Compound  System  Method  Remark  Result
interstitial carbon close to the interface of nitridated SiO<sub>2</sub> on the polar faces of 4H-SiC  2.2 Å into the amorphous SiO2 from interface 2, the C face, (000-1), of 4H-SiC against nitrided SiO2, bonded to 1 O + 1 Si at charge +2, bonded to 1 O + 2 Si at charge -2, Fermi level at the VBM of 4H-SiC, against graphite  HISS  one site in one model; includes a wider rearrangement of the stack; not converged with the cell's size; not checked against measurements  E<sub>f</sub> (q = +2) 1.87 eV
WBr on the Si-precovered (14.5 atoms nm⁻²), Si-terminated tetragonal WSi<sub>2</sub>(112) surface  in-plane cell area 1.24 nm²  RPBE//rev-vdW-DF2  the same calculation in rev-vdW-DF2 missed its lab check on clean surfaces; the surface itself rearranges; the layer rearranges into a lower form than its reference; the search may have missed a lower arrangement of the layer  formation energy relative to W(s), HBr(g) and H<sub>2</sub>(g) -0.51 eV; ΔE<sub>ads</sub> relative to the clean surface (positive = weaker adsorption) 0.54 eV
CH<sub>3</sub>CNCH<sub>3</sub> adsorbed on Al/Cu-terminated η2-CuAl (001) (b < c < a axis convention)  -  optB88-vdW//rev-vdW-DF2  the same calculation in rev-vdW-DF2 missed its lab check  formation energy referenced to gas-phase CH<sub>4</sub>, NH<sub>3</sub> and H<sub>2</sub> 1.82 eV
HCOO adsorbed on Mo(321) precovered with 5.4 I per nm²  1.11 nm² cell  RPBE//rev-vdW-DF2  the same calculation in rev-vdW-DF2 missed its lab check on clean surfaces; the layer rearranges into a higher form than its reference, and a lower one may exist  formation energy referenced to gas-phase H<sub>2</sub>O, CH<sub>4</sub> and H<sub>2</sub> 1.96 eV; ΔE<sub>ads</sub> relative to the clean surface (positive = weaker adsorption) 1.68 eV
ZrCpCl2 adsorbed on Al-terminated D023-ZrAl3(110)  -  RPBE//rev-vdW-DF2  the same calculation in rev-vdW-DF2 missed its lab check  reaction energy to form it from solid zirconium and gaseous CH<sub>4</sub>, HCl and H<sub>2</sub> 1.93 eV
near-interfacial O_i defect in an a-HfO<sub>2</sub>/a-InGaZn<sub>4</sub>O<sub>7</sub> stack  located 2.4 Å inside the amorphous HfO<sub>2</sub> layer from interface 1, coordinated by 3 Hf + 1 O at charge +2 and by 4 Hf at charge -2, Fermi level set to the amorphous InGaZn<sub>4</sub>O<sub>7</sub> VBM, chemical potential from the O<sub>2</sub> molecule  r²SCAN  one site in one model; its depth differs with its charge; not checked against measurements  E<sub>f</sub> (q = +1) 0.78 eV
interstitial O near the interface of SiO2 on the polar faces of Al0.25Ga0.75N  2.4 Å into the Al0.25Ga0.75N from interface 2, the N face, (000-1), of Al0.25Ga0.75N against SiO2, bonded to 2 Al + 2 Ga at charge +2, bonded to 2 Al + 1 Ga at charge -2, Fermi level at the VBM of Al0.25Ga0.75N, against O2 molecules  HISS  one site in one model; includes a wider rearrangement of the stack; not converged with the cell's size; an unsure charge correction; not checked against measurements  E<sub>f</sub> (q = -2) 6.04 eV
Rh(C<sub>2</sub>H<sub>4</sub>)<sub>2</sub> adsorbate on the RhAl(110) slab with mixed Al–Rh termination and a pre-existing adlayer of 5.9 AlCl units per nm²  in-plane cell area 1.01 nm²  r2SCAN+rVV10//rev-vdW-DF2  the same calculation in rev-vdW-DF2 missed its lab check on clean surfaces  formation energy relative to Rh(s), CH<sub>4</sub>(g) and H<sub>2</sub>(g) 3.10 eV; ΔE<sub>ads</sub> relative to the clean surface (positive = weaker adsorption) -0.34 eV
CH<sub>3</sub>CH<sub>2</sub>CH* on Al-terminated Ni<sub>2</sub>Al<sub>3</sub>(10-11)  -  r2SCAN+rVV10//rev-vdW-DF2  the same calculation in rev-vdW-DF2 missed its lab check  ΔE<sub>f</sub> [CH<sub>4</sub>(g)/H<sub>2</sub>(g) reference] 1.71 eV
near-interfacial O_i defect in an a-Al<sub>2</sub>O<sub>3</sub>/a-InGaZn<sub>4</sub>O<sub>7</sub> stack  5.7 Å into the amorphous InGaZn<sub>4</sub>O<sub>7</sub> layer from interface #1, charge-+1 geometry bonded to 1 Ga + 2 Zn, charge--2 geometry bonded to 3 Ga, E<sub>F</sub> at a-InGaZn<sub>4</sub>O<sub>7</sub> VBM, against the O<sub>2</sub> molecule  HSE06  one site in one model; the defect moves or rebonds away from this site; not checked against measurements  E<sub>f</sub> (q = +1) -0.19 eV; E<sub>f</sub> (q = 0) 0.94 eV
Al(CH<sub>3</sub>)<sub>2</sub> adsorbate on Al/Ni-terminated NiAl(110) with a preadsorbed iPr-amd density of 1.2 nm⁻²  1.64 nm² cell, iPr-amd: N,N'-diisopropylacetamidinate  optB88-vdW//rev-vdW-DF2  the same calculation in rev-vdW-DF2 missed its lab check on clean surfaces  formation energy relative to Al(s), CH<sub>4</sub>(g) and H<sub>2</sub>(g) 0.03 eV
gallium vacancy near the interface of HfO<sub>2</sub> with the (0001) surface of GaN  depth 3.5 Å in GaN, interface 1, Ga-polar (0001) surface of GaN facing HfO<sub>2</sub>, 4 N first neighbours, Fermi level at GaN VBM, relative to α-Ga  r²SCAN  one site in one model; a broken-symmetry spin state; not checked against measurements  E<sub>f</sub> (q = 0) 7.22 eV
Cl on O's site in amorphous In-Ga oxide (In:Ga = 1:2)  at an O site originally bonded to Ga at 1.88 Å, Ga at 1.94 Å, Ga at 2.03 Å, Ga at 2.07 Å, Fermi level at the conduction band minimum, against ½Cl2 and ½O2  r²SCAN  a learned potential made the glass; not checked against measurements; one site in one model; includes a lasting rearrangement of the glass  E<sub>f</sub> (q = +1) 2.68 eV
interstitial H in the near-interface region of the Si<sub>3</sub>N<sub>4</sub>/GaN(1-100) system  1.3 Å into the amorphous Si3N4 from interface 2, bonded to 1 N at charge +1, bonded to 1 Si at charge -1, Fermi level at the VBM of GaN, against H2 molecules  HISS  one site in one model; not checked against measurements  E<sub>f</sub> (q = -1) 4.78 eV
O vacancy close to the GaN(0001)/Al<sub>2</sub>SiO<sub>5</sub> interface  3.7 Å into the amorphous Al2SiO5 from interface 2, the N face, (000-1), of GaN against Al2SiO5, at a site bonded to 1 Al + 1 Si, Fermi level at the VBM of GaN, against O2 molecules  HISS  one site in one model; includes a wider rearrangement of the stack; not converged with the cell's size; not checked against measurements  E<sub>f</sub> (q = 0) 5.35 eV
interstitial H near the interface of Si<sub>3</sub>N<sub>4</sub> on the polar faces of Al<sub>0.25</sub>Ga<sub>0.75</sub>N  2.0 Å into the amorphous Si3N4 from interface 2, the N face, (000-1), of Al0.25Ga0.75N against Si3N4, bonded to 1 N at charge +1, bonded to 1 N at charge -1, Fermi level at the VBM of Al0.25Ga0.75N, against H2 molecules  HISS  one site in one model; the defect moves or rebonds away from this site; not checked against measurements  E<sub>f</sub> (q = +1) -3.83 eV
O-on-As defect near the interface of Al<sub>2</sub>O<sub>3</sub> on an As-terminated In<sub>0.5</sub>Ga<sub>0.5</sub>As(001) substrate  4.4 Å into the In0.5Ga0.5As from interface 1, the upper As-terminated (001) face of In0.5Ga0.5As against Al2O3, at a site bonded to 2 Ga + 2 In, Fermi level at the VBM of In0.5Ga0.5As, against O2 molecules and grey As  HSE06  one site in one model; not checked against measurements  E<sub>f</sub> (q = +1) -0.68 eV; E<sub>f</sub> (q = 0) -0.01 eV
O_i in a-InGaZnO<sub>4</sub> (quench rate 270 K/ps)  at a site where it rests at charge 0 as a peroxide ion, with O bonded to Zn at 2.01 Å, Zn at 2.05 Å, In at 2.34 Å, and O bonded to Zn at 2.06 Å, Ga at 2.14 Å, Fermi level at the conduction band minimum, against ½O2  DD-PBE0  a learned potential made the glass; not checked against measurements, and a related check on crystals missed; one site in one model; includes a lasting rearrangement of the glass  E<sub>f</sub> (q = 0) 0.85 eV
CH<sub>2</sub>C(C)CH/RuAl(110) with mixed Al/Ru termination  -  optB88-vdW//rev-vdW-DF2  the same calculation in rev-vdW-DF2 missed its lab check  ΔE<sub>f</sub> [CH<sub>4</sub>(g)/H<sub>2</sub>(g) reference] 4.74 eV
NH2NH adsorbed on Pt(111)  -  RPBE//rev-vdW-DF2  the same calculation in rev-vdW-DF2 missed its lab check  ΔE<sub>f</sub> [NH<sub>3</sub>(g)/H<sub>2</sub>(g) reference] 1.92 eV
N on O's site near the interface of amorphous HfO2 on amorphous InGa3Zn2O8  0.1 Å into the amorphous InGa3Zn2O8 from interface 1, at a site bonded to 2 Hf + 1 In, Fermi level at the VBM of amorphous InGa3Zn2O8, against N2 molecules and O2 molecules  HSE06  one site in one model; includes a wider rearrangement of the stack; not converged with the cell's size; not checked against measurements  E<sub>f</sub> (q = +5) -8.93 eV; E<sub>f</sub> (q = +4) -6.98 eV; E<sub>f</sub> (q = +3) -4.51 eV; E<sub>f</sub> (q = +2) -1.59 eV; E<sub>f</sub> (q = -1) 7.21 eV
SiH<sub>3</sub>SiH<sub>2</sub>SiH<sub>2</sub>/RhSi(011) (MnP-type, b < a < c setting, Si-terminated) with 12.6 Si/nm² preadsorbed  in-plane cell area 1.58 nm²  RPBE//rev-vdW-DF2  the same calculation in rev-vdW-DF2 missed its lab check on clean surfaces; the search may have missed a lower arrangement of the layer  ΔE<sub>f</sub> [SiH<sub>4</sub>(g)/H<sub>2</sub>(g) reference] 0.02 eV; ΔE<sub>ads</sub> relative to the clean surface (positive = weaker adsorption) 0.49 eV
near-interface germanium interstitial in HfO<sub>2</sub>/SiO<sub>2</sub>/strained Si<sub>0.75</sub>Ge<sub>0.25</sub>(001) (lattice-matched in plane to Si)  1.4 Å into the amorphous SiO2 from interface 4, the lower (001) face of Si0.75Ge0.25 against SiO2, bonded to 3 O at charge +2, bonded to 1 H + 1 O + 2 Si at charge 0, Fermi level at the VBM of Si0.75Ge0.25, against Ge  HISS  one site in one model; the defect moves or rebonds away from this site; not converged with the cell's size; not checked against measurements  E<sub>f</sub> (q = 0) 0.54 eV
oxygen vacancy (V_O) in the vicinity of the β-Ga<sub>2</sub>O<sub>3</sub>(010)/amorphous SiO<sub>2</sub> interface  3.1 Å into the amorphous SiO2 from interface 1, at a site bonded to 2 Si, Fermi level at the VBM of β-Ga2O3, against O2 molecules  HISS  one site in one model; a nearby site is lower; a lower state of another sort isn't counted; not checked against measurements  E<sub>f</sub> (q = +2) -0.01 eV; E<sub>f</sub> (q = +1) 3.77 eV
CHOH adsorbed on Rh(211) precovered with 1.7 (Cp) per nm²  1.78 nm² cell  optB88-vdW//rev-vdW-DF2  the same calculation in rev-vdW-DF2 missed its lab check on clean surfaces; the search may have missed a lower arrangement of the layer  formation energy referenced to gas-phase CH<sub>4</sub>, H<sub>2</sub>O and H<sub>2</sub> 0.69 eV
SiH2Cl adsorbed on Si-terminated NiSi2(111) precovered with 8.7 Cl per nm²  1.15 nm² cell  r2SCAN+rVV10//rev-vdW-DF2  the same calculation in rev-vdW-DF2 missed its lab check on clean surfaces; the surface itself rearranges; the layer rearranges into a higher form than its reference, and a lower one may exist  formation energy referenced to gas-phase SiH<sub>4</sub>, HCl and H<sub>2</sub> -0.10 eV; ΔE<sub>ads</sub> relative to the clean surface (positive = weaker adsorption) 1.54 eV
SiHI2 adsorbed on Si-terminated Mo3Si(110) precovered with 7.4 Br per nm²  1.35 nm² cell  r2SCAN+rVV10//rev-vdW-DF2  the same calculation in rev-vdW-DF2 missed its lab check on clean surfaces; the layer rearranges into a higher form than its reference, and a lower one may exist; an adsorbed state may be short-lived  formation energy referenced to gas-phase HI, SiH<sub>4</sub> and H<sub>2</sub> -0.92 eV; ΔE<sub>ads</sub> relative to the clean surface (positive = weaker adsorption) 2.39 eV
N atom adsorbed on the Si/Ti-terminated (0001) surface of Ti<sub>5</sub>Si<sub>3</sub>  -  optB88-vdW//rev-vdW-DF2  the same calculation in rev-vdW-DF2 missed its lab check; the program warned about an electronic state; an adsorbed atom has sunk below the surface  ΔE<sub>f</sub> [NH<sub>3</sub>(g)/H<sub>2</sub>(g) reference] -3.57 eV
Al(CH3) adsorbed on Al/Co-terminated CoAl(110) precovered with 14.3 Al per nm²  0.91 nm² cell  rev-vdW-DF2  this method missed its lab check on clean surfaces  formation energy relative to Al(s), CH<sub>4</sub>(g) and H<sub>2</sub>(g) -0.13 eV; ΔE<sub>ads</sub> relative to the clean surface (positive = weaker adsorption) 0.80 eV
interstitial H near the interfaces of the ZrO<sub>2</sub>/SiO<sub>2</sub> stack on Si(001)  1.0 Å into the amorphous ZrO2 from interface 3, the second interface of SiO2 with ZrO2, bonded to 1 O at charge +1, bonded to 2 Zr at charge -1, Fermi level at the VBM of Si, against H2 molecules  HISS  one site in one model; not checked against measurements  E<sub>f</sub> (q = +1) -0.30 eV
In-on-Si substitutional defect near the amorphous SiO<sub>2</sub>/amorphous InGaZnO<sub>4</sub> heterointerface  0.9 Å into the amorphous SiO2 from interface 2, at a site bonded to 4 O, Fermi level at the VBM of amorphous InGaZnO4, against tetragonal In and Si  HISS  one site in one model; includes a wider rearrangement of the stack; not converged with the cell's size; a hybrid's energy for a metal is a doubtful reference; not checked against measurements  E<sub>f</sub> (q = +1) 5.69 eV
interstitial hydrogen near the interface between Si<sub>2</sub>N<sub>2</sub>O and Si(001)  8.4 Å into the Si from interface 1, bonded to 2 Si at charge +1 and to 1 Si at charge -1, E<sub>F</sub> at the Si VBM, vs. H<sub>2</sub> molecules  HISS  one site in one model; not checked against measurements  E<sub>f</sub> (q = +1) 0.62 eV; E<sub>f</sub> (q = 0) 1.86 eV; E<sub>f</sub> (q = -1) 2.85 eV